- HgZnSe2 (space group Pna21): r²SCAN net magnetic moment 0.00 μB per atom
- TcMnB2 (space group I41md): r²SCAN net magnetic moment 0.00 μB per atom
- Ba2Y2O5 (space group C2/m): r²SCAN net magnetic moment 0.00 μB per atom
- MgNb2N3 (space group P63/mcm): r²SCAN net magnetic moment 0.00 μB per atom
- RaThHg2Pb2 (space group P-6m2): r²SCAN net magnetic moment 0.00 μB per atom
- Sc3Zr4Tc16Zn (space group P3m1): r²SCAN net magnetic moment 0.00 μB per atom
- CuTa3O8 (space group P21/c): HSEsol net magnetic moment 0.00 μB per atom
- ordered Rb0.5K0.5FeSiO4 (space group P21): r²SCAN+U+rVV10 net magnetic moment 0.00 μB per atom
- NbNi4Zn (space group F-43m): r²SCAN (remark: the magnetic order is undecided) net magnetic moment 0.07 μB per atom
- Cs4CdBi2 (space group R-3m): r²SCAN net magnetic moment 0.00 μB per atom
- Ag2MgSnSe4 (space group Pc): r²SCAN net magnetic moment 0.00 μB per atom
- Y3CuO6 (space group P-1): r²SCAN+U net magnetic moment 0.00 μB per atom
- arsenic(III) telluride (space group C2/m): HSE06+D3 net magnetic moment 0.00 μB per atom
- YAgS2 (space group P-3m1): r²SCAN+rVV10 net magnetic moment 0.00 μB per atom
- HfTaCP (space group Pm): r²SCAN net magnetic moment 0.00 μB per atom
- TaNb3B4O16 (space group P-4m2): HSE06 net magnetic moment 0.00 μB per atom